Calculated properties

1. tetragonal CN₂Nb₂V (space group I4mm, no. 107): PBE density ρ 7.362 g/cm³, average nearest-neighbor distance ⟨d_NN⟩ 2.116 Å, lattice parameter a 3.098 Å, c lattice constant 13.01 Å, mean distance between the vanadium site and the 6 closest atoms 2.165 Å
2. Ba2LaNbO6 (space group Fm-3m): PBE density ρ 5.973 g/cm³, average nearest-neighbor distance ⟨d_NN⟩ 2.262 Å, lattice parameter a 8.750 Å, mean distance between the lanthanum site and the 6 closest atoms 2.368 Å; vs measured: a = 8.592 Å (cubic)
3. monoclinic Ni₄Pt (space group C2/m, no. 12), AFM, alternating (010) planes: PBEsol density ρ 12.55 g/cm³, average nearest-neighbor distance ⟨d_NN⟩ 2.449 Å
4. BaZrGa2Pb2 (space group Amm2): PBE density ρ 7.431 g/cm³, average nearest-neighbor distance ⟨d_NN⟩ 2.980 Å, lattice parameter a 4.401 Å, lattice parameter b 4.401 Å, c lattice constant 18.05 Å, mean distance between the barium site and the 12 closest atoms 3.777 Å
5. tetragonal FeNi (space group I4₁/amd, no. 141): PBE density ρ 8.359 g/cm³, average nearest-neighbor distance ⟨d_NN⟩ 2.513 Å, lattice parameter a 3.553 Å, c lattice constant 7.209 Å, mean distance between the iron site and the 12 closest atoms 2.525 Å; vs measured: FeNi (tetrataenite, P4/mmm): density = 8.275 g/cm³ (calculated from cell)
6. PbTi2ZrO6 (space group P4/mmm): PBEsol density ρ 7.137 g/cm³, average nearest-neighbor distance ⟨d_NN⟩ 2.074 Å, lattice parameter a 3.753 Å, c lattice constant 8.099 Å, mean distance between the zirconium site and the 12 closest atoms 2.484 Å
7. monoclinic O₈Si₃Ti (space group C2, no. 5): PBEsol density ρ 2.122 g/cm³, average nearest-neighbor distance ⟨d_NN⟩ 1.646 Å, lattice parameter b 7.587 Å, β (conventional cell) 90.03 degrees, mean distance between the titanium site and the 4 closest atoms 1.803 Å
8. trigonal S₅SeZn₆ (space group P3m1, no. 156): PBEsol density ρ 4.423 g/cm³, average nearest-neighbor distance ⟨d_NN⟩ 2.330 Å, lattice parameter a 3.816 Å, c lattice constant 18.80 Å, mean distance between the zinc site and the 4 closest atoms 2.342 Å
9. trigonal CuIn₂Sn (space group P3m1, no. 156): PBE density ρ 7.249 g/cm³, average nearest-neighbor distance ⟨d_NN⟩ 2.878 Å, lattice parameter a 3.460 Å, c lattice constant 9.101 Å, mean distance between the indium site and the 12 closest atoms 3.319 Å
10. rhombohedral Fe₂InO₄ (space group R3̄m, no. 166), AFM, alternating (101̄0) planes: PBEsol density ρ 5.928 g/cm³, average nearest-neighbor distance ⟨d_NN⟩ 1.966 Å
11. TaSbSe5 (space group Pm): PBE density ρ 4.150 g/cm³, average nearest-neighbor distance ⟨d_NN⟩ 2.512 Å, lattice parameter a 7.060 Å, lattice parameter b 3.923 Å, c lattice constant 10.08 Å, β (conventional cell) 90.53 degrees
12. orthorhombic K₃PS₂Se₂ (space group Fmm2, no. 42): PBE density ρ 2.504 g/cm³, average nearest-neighbor distance ⟨d_NN⟩ 2.525 Å, lattice parameter a 10.20 Å, lattice parameter b 11.94 Å, c lattice constant 8.068 Å, mean radius of the first coordination shell around the potassium site 3.588 Å
13. monoclinic Cd₂CrPt₂V (space group Cm, no. 8): PBE density ρ 9.916 g/cm³, average nearest-neighbor distance ⟨d_NN⟩ 2.661 Å, lattice parameter a 7.703 Å, lattice parameter b 4.386 Å, c lattice constant 7.606 Å, β (conventional cell) 110.6 degrees
14. trigonal MoN₂Ti (space group P3̄m1, no. 164): PBE density ρ 7.206 g/cm³, average nearest-neighbor distance ⟨d_NN⟩ 2.148 Å
15. orthorhombic BiO₄Ta (space group Cmmm, no. 65), P2/m starting geometry: PBEsol density ρ 8.909 g/cm³, average nearest-neighbor distance ⟨d_NN⟩ 2.041 Å, lattice parameter a 7.198 Å, lattice parameter b 7.306 Å, c lattice constant 3.218 Å, shortest interatomic distance involving Bi 2.306 Å; vs measured: BiO4Ta (phase not stated): density = 9.149 g/cm³ (from XRD lattice parameters)
16. orthorhombic InO₆TlZr₂ (space group Amm2, no. 38): PBEsol density ρ 6.904 g/cm³, average nearest-neighbor distance ⟨d_NN⟩ 2.104 Å, lattice parameter a 8.145 Å, lattice parameter b 5.800 Å, c lattice constant 6.086 Å, mean distance between the indium site and the 5 closest atoms 2.212 Å
17. tetragonal CdF₂ (space group P4₂/mnm, no. 136): PBEsol density ρ 5.486 g/cm³, average nearest-neighbor distance ⟨d_NN⟩ 2.214 Å, lattice parameter a 5.102 Å, c lattice constant 3.498 Å, mean distance between the cadmium site and the 6 closest atoms 2.229 Å; vs measured: CdF2 (Fm-3m): density = 6.39 g/cm³
18. cubic Rb3Bi (space group Fm-3m), +1.6% uniaxial strain along [110]: r2SCAN density ρ 4.207 g/cm³, average nearest-neighbor distance ⟨d_NN⟩ 3.895 Å, smallest first-neighbour distance of rubidium 3.894 Å, longest Rb bond length in the first coordination shell 3.923 Å, average lateral strain -0.452 %; vs measured: unstrained Rb3Bi (cubic, Fm-3m): density = 4.27 g/cm³ (X-ray density)
19. orthorhombic CO₆Si₂ (space group C222, no. 21): PBE density ρ 2.562 g/cm³, average nearest-neighbor distance ⟨d_NN⟩ 1.489 Å, lattice parameter a 4.927 Å, lattice parameter b 8.174 Å, c lattice constant 5.284 Å, mean distance between the carbon site and the 4 closest atoms 1.385 Å
20. rhombohedral Cd₃HgMgS₅ (space group R3m, no. 160): PBEsol density ρ 4.894 g/cm³, average nearest-neighbor distance ⟨d_NN⟩ 2.505 Å, lattice parameter a 4.113 Å, c lattice constant 50.20 Å, mean distance between the cadmium site and the 4 closest atoms 2.525 Å
21. monoclinic GaInN₂ (space group Cm, no. 8): PBE density ρ 6.423 g/cm³, average nearest-neighbor distance ⟨d_NN⟩ 2.021 Å, lattice parameter a 11.21 Å, lattice parameter b 3.374 Å, c lattice constant 5.899 Å, β (conventional cell) 99.80 degrees
22. trigonal Cd₂SeTe (space group P3m1, no. 156): LDA density ρ 5.946 g/cm³, average nearest-neighbor distance ⟨d_NN⟩ 2.651 Å, lattice parameter a 4.394 Å, c lattice constant 7.204 Å, mean distance between the cadmium site and the 4 closest atoms 2.697 Å
23. fluorite-type O₂Si: r2SCAN density ρ 4.290 g/cm³, average nearest-neighbor distance ⟨d_NN⟩ 1.962 Å, lattice parameter a 4.531 Å, shortest interatomic distance involving Si 1.962 Å; vs measured: O2Si (phase not stated): density = 2.6 g/cm³ (not fused silica)
24. tetragonal GeSc₂Te₄ (space group I4̄m2, no. 119): PBE density ρ 5.462 g/cm³, average nearest-neighbor distance ⟨d_NN⟩ 2.911 Å, lattice parameter a 5.909 Å, c lattice constant 11.72 Å, mean distance between the scandium site and the 6 closest atoms 2.938 Å